free-standing (001) slab of monoclinic (P21/c) Hf0.5Zr0.5O2 with 6 cation layers, layer-ordered Hf/Zr, (2×1) surface cell, no adsorbates, 2 Sc on Hf sites with 1 O vacancy per 53 Å² cell, dopants one cation layer below the surface on the face with the lower pre-doping vacuum level / r2SCAN+rVV10 (remark: not checked against measurements) / Sc doping energy relative to bixbyite Sc2O3 as reactant and monoclinic HfO2 as product: 0.548 eV per Sc / ΔE_vac(doped) − ΔE_vac(undoped), both taken as the originally higher-E_vac face minus the originally lower one: -0.43 eV